First-principles data

Task: estimate the PBEsol result for ordered Al0.75Ga0.25N (Pm-3m).
Answer: volume per atom 8.6 Å3/atom